First-principles data

YSc$_{2}$Al$_{2}$N$_{5}$ (R$\bar{3}$m, No. 166) | optB88-vdW | calculated bandgap 0.54 eV
layered LiCrO2 (R-3m) | PBEsol (remark: not the ground state) | calculated bandgap 0.86 eV
LiAgTe (F-43m) | PBE | calculated bandgap 0.80 eV
Ba$_{3}$BAsO$_{3}$ (P6$_{3}$/mmc, No. 194) | HSE06@PBE | calculated bandgap 2.31 eV
CaMgZr$_{2}$P$_{4}$ (P4/mmm, No. 123) | PBEsol | calculated bandgap 0.00 eV
Ga4TeSe3 (P3m1), -1.5% uniaxial strain along [1-100] | HSE06@PBE | calculated bandgap 1.20 eV
cubic K$_{3}$Sb (Fm$\bar{3}$m, No. 225), at 4 GPa | r2SCAN | calculated bandgap 2.12 eV [expt.: K3Sb (cubic, Fm-3m): band gap 1.4 eV (p-type)]
BaFeF4 (Cmc21), no spin | WC | calculated bandgap 0.00 eV
calcite-type GaBO3 (R-3c) | HSE06 | calculated bandgap 6.23 eV
MoS$_{2}$, sheet | PBEsol | calculated bandgap 1.82 eV
Sr$_{2}$WReO$_{6}$ (Fm$\bar{3}$m, No. 225) | rSCAN | calculated bandgap 0.00 eV
SnSiC2 (P-4m2) | r2SCAN0 | calculated bandgap 2.75 eV